First-principles data

| formula | symmetry | system | functional | result | experiment |
|---|---|---|---|---|---|
| wurtzite ZnS | P63mc | +1% uniaxial strain along [0001] | DFT (PBE) | unit-cell parameter a 3.838 angstrom; cell length c 6.370 angstrom; mass per unit volume 3.983 g/cm^3; average nearest-neighbor distance ⟨dNN⟩ 2.360 angstrom; d_min(Zn–first shell) 2.360 angstrom; longest Zn–X distance (X = first-shell neighbor) 2.373 angstrom | unstrained ZnS (wurtzite 2H, P63mc): density = 4.089 g/cm³ (X-ray density); unstrained ZnS (wurtzite, P63mc): a = 3.81, c = 6.23 Å |
| Ti3VO8 | P-4m2, tetragonal | -3% uniaxial deformation along [001] | DFT (PBE) | cell volume per atom 11.4 A^3/atom | - |